Calculated properties

[r²SCAN on HSE06 geometries] quartz (silicon dioxide) (P3_221, No. 154), substitutional tin impurity at the silicon site next to a substitutional phosphorus impurity at the silicon site, charge 0, spin 1/2, about C1 symmetry, nucleus: Si with 4 O at 1.59 to 1.63 Å, 3.34 Å from the atom with the most spin: net spin on the atom (in its Voronoi cell) = 0.004 electrons
[DD-PBE0 on HSE06 geometries] 4H-silicon carbide, substitutional tantalum impurity at the silicon site, 4H polytype, charge -1, spin 1, on the quasi-cubic site of Si, about C3v symmetry, nucleus: Si with 4 C at 1.84 to 1.92 Å, 2.89 Å from the atom with the most spin, mean of 3 alike: net spin on the atom (in its Voronoi cell) = 0.057 electrons
[PBEsol on HSE06 geometries] HfZrO4 (HZO) (Pc, No. 7), substitutional tungsten impurity at the hafnium site next to a substitutional fluorine impurity at the oxygen site, polar orthorhombic phase, Hf and Zr in alternate (001) planes, charge -1, spin 1, on the O site with 2 Hf and 1 Zr at a mean 2.11 Å, about C1 symmetry, nucleus: W with 5 O at 2.05 to 2.25 Å, 1 F at 2.32 Å and 1 Zr at 2.81 Å, part of the defect and with the most spin: net spin on the atom (in its Voronoi cell) = 1.380 electrons
[HSE06] m-hafnia, substitutional titanium impurity at the hafnium site next to a substitutional sulfur impurity at the oxygen site, charge -2, spin 1, on the O site with 3 Hf at a mean 2.08 Å, about C1 symmetry, nucleus: Hf with 6 O at 2.02 to 2.29 Å and 1 S at 2.51 Å, 3.46 Å from the atom with the most spin: net spin on the atom (in its Voronoi cell) = 0.009 electrons, net s spin on the atom (in its PAW sphere) = 0.001 electrons, net d spin on the atom (in its PAW sphere) = 0.006 electrons
[r²SCAN on HSE06 geometries] C (Fd-3m), O on C's site next to S on C's site, charge +1, spin 1/2, about Cs symmetry, nucleus: C with 4 C at 1.54 to 1.55 Å, 2.51 Å from the atom with the most spin, mean of 2 alike: net spin on the atom (in its Voronoi cell) = 0.011 electrons
[r²SCAN on HSE06 geometries] silicon-I, substitutional selenium next to substitutional boron, charge 0, spin 1/2, about Cs symmetry, nucleus: Si with 4 Si at 2.36 Å, 5.85 Å from the atom with the most spin, mean of 4 alike (remark: probably depends on the cell's size): net spin on the atom (in its Voronoi cell) = 0.006 electrons
[PBEsol on HSE06 geometries] zircon-type hafnium orthosilicate, substitutional phosphorus impurity at the silicon site next to a substitutional nitrogen impurity at the oxygen site, charge +1, spin 1/2, about Cs symmetry, nucleus: Hf with 7 O at 2.07 to 2.29 Å and 1 N at 2.24 Å, 2.24 Å from the atom with the most spin: net spin on the atom (in its Voronoi cell) = -0.005 electrons
[r²SCAN on HSE06 geometries] 3C-gallium(III) phosphide, gallium monovacancy next to a substitutional tellurium impurity at the phosphorus site, charge +1, spin 3/2, about C3v symmetry, nucleus: P with 3 Ga at 2.35 to 2.37 Å, with the most spin, mean of 3 alike (remark: the ground state is unsure): net spin on the atom (in its Voronoi cell) = 0.613 electrons
[DD-PBE0 on HSE06 geometries] monoclinic zirconium dioxide, oxygen monovacancy next to a substitutional niobium impurity at the zirconium site, charge -2, spin 1/2, on the O site with 4 Zr at a mean 2.21 Å, about C1 symmetry, nucleus: Zr with 6 O at 2.02 to 2.35 Å, 3.13 Å from the atom with the most spin: net spin on the atom (in its Voronoi cell) = -0.041 electrons
[r²SCAN on HSE06 geometries] wurtzite gallium(III) nitride, nitrogen monovacancy next to a substitutional tin impurity at the gallium site, charge +1, spin 1/2, about C1 symmetry, nucleus: Sn with 3 N at 2.10 to 2.13 Å, part of the defect, 3.04 Å from the atom with the most spin: net spin on the atom (in its Voronoi cell) = 0.114 electrons
[DD-PBE0 on HSE06 geometries] hexagonal La2O3 (P-3m1), Hf on La's site next to N on O's site, charge +1, spin 1/2, on the O site with 6 La at a mean 2.73 Å, about C1 symmetry, nucleus: La with 6 O at 2.36 to 2.77 Å and 1 N at 2.65 Å, 2.65 Å from the atom with the most spin (remark: this charge is never the stable one): net spin on the atom (in its Voronoi cell) = 0.039 electrons
[r²SCAN on HSE06 geometries] zinc-blende gallium(III) arsenide (F-43m, No. 216), gallium monovacancy next to a substitutional silicon impurity at the gallium site, charge -1, spin 1/2, about C1 symmetry, nucleus: Ga with 4 As at 2.46 to 2.49 Å, 5.87 Å from the atom with the most spin: net spin on the atom (in its Voronoi cell) = 0.026 electrons
[HSE06] sinoite (disilicon dinitride oxide), substitutional vanadium impurity at the silicon site, charge -1, spin 1, about C1 symmetry, nucleus: Si with 1 O at 1.64 Å and 3 N at 1.67 to 1.74 Å, 3.0 Å from the atom with the most spin, mean of 2 alike: net spin on the atom (in its Voronoi cell) = 0.008 electrons, net s spin on the atom (in its PAW sphere) = 0.003 electrons, net p spin on the atom (in its PAW sphere) = 0.004 electrons, net d spin on the atom (in its PAW sphere) = 0.002 electrons
[PBEsol on HSE06 geometries] rutile SnO2 (P42/mnm), C on O's site, charge +3, spin 1/2, about C1 symmetry, nucleus: Sn with 4 O at 1.96 to 2.12 Å and 1 C at 2.18 Å, 2.18 Å from the atom with the most spin (remark: this charge is never the stable one; a lower, rearranged state exists): net spin on the atom (in its Voronoi cell) = 0.067 electrons
[HSE06] zircon (ZrSiO4), substitutional lanthanum impurity at the zirconium site next to a substitutional fluorine impurity at the oxygen site, charge -1, spin 1/2, about Cs symmetry, nucleus: F with 1 Si at 1.65 Å, 1 Zr at 2.38 Å and 1 La at 2.54 Å, part of the defect, 2.38 Å from the atom with the most spin (remark: this charge is never the stable one): net spin on the atom (in its Voronoi cell) = 0.034 electrons, net p spin on the atom (in its PAW sphere) = 0.003 electrons
[HSE06] bixbyite yttria, substitutional nitrogen impurity at the oxygen site next to a substitutional hafnium impurity at the yttrium site, charge -1, spin 1/2, on the Y site with 6 O at a mean 2.28 Å, about C1 symmetry, nucleus: Y with 6 O at 2.24 to 2.36 Å, 3.8 Å from the atom with the most spin: net spin on the atom (in its Voronoi cell) = 0.144 electrons, net s spin on the atom (in its PAW sphere) = 0.007 electrons, net p spin on the atom (in its PAW sphere) = 0.024 electrons, net d spin on the atom (in its PAW sphere) = 0.065 electrons, net f spin on the atom (in its PAW sphere) = 0.004 electrons
[HSE06] wurtzite aluminum nitride (P6_3mc, No. 186), substitutional zirconium impurity at the aluminum site next to a substitutional zirconium impurity at the aluminum site, charge -1, spin 1/2, about Cs symmetry, nucleus: Zr with 5 N at 2.11 to 2.62 Å, part of the defect and with the most spin: net spin on the atom (in its Voronoi cell) = 0.354 electrons, net s spin on the atom (in its PAW sphere) = 0.021 electrons, net p spin on the atom (in its PAW sphere) = 0.001 electrons, net d spin on the atom (in its PAW sphere) = 0.203 electrons, net f spin on the atom (in its PAW sphere) = 0.001 electrons
[HSE06] β-Si3N4 (P63/m), B on Si's site next to Mg on Si's site, charge 0, spin 1/2, about C1 symmetry, nucleus: Si with 4 N at 1.70 to 1.92 Å, 2.72 Å from the atom with the most spin: net spin on the atom (in its Voronoi cell) = 0.020 electrons, net s spin on the atom (in its PAW sphere) = 0.005 electrons, net p spin on the atom (in its PAW sphere) = 0.011 electrons, net d spin on the atom (in its PAW sphere) = 0.002 electrons
[r²SCAN on HSE06 geometries] rutile (titania), substitutional molybdenum impurity at the titanium site, charge -1, spin 3/2, about D2h symmetry, nucleus: O with 3 Ti at 1.93 to 2.02 Å, 3.48 Å from the atom with the most spin, mean of 4 alike: net spin on the atom (in its Voronoi cell) = 0.000 electrons
[DD-PBE0 on HSE06 geometries] sapphire (aluminum oxide), oxygen self-interstitial next to a substitutional hafnium impurity at the aluminum site, charge 0, spin 1/2, about C1 symmetry, nucleus: Hf with 7 O at 2.00 to 2.21 Å, part of the defect, 3.8 Å from the atom with the most spin (remark: this charge is never the stable one): net spin on the atom (in its Voronoi cell) = 0.016 electrons